DFT results

Ga on Ti's site in amorphous TiSi, mean over sites; PBEsol on r²SCAN geometries (remark: not checked against measurements; a learned potential made the glass); substitution energy relative to bulk Ga and bulk Ti 1.20 eV
tetragonal MoSi₂(110) surface (Mo/Si-terminated) containing one Nb-on-Mo point defect 2.3 Å deep; r²SCAN+rVV10 on rescaled rev-vdW-DF2 geometries (remark: the same calculation in rev-vdW-DF2 missed its lab check on pure metals); substitutional energy of Nb at the Mo site (μ_Nb and μ_Mo from the pure solids) 0.23 eV; E_seg (vs. equivalent site 4.6 Å deep, negative when this site is preferred) -0.01 eV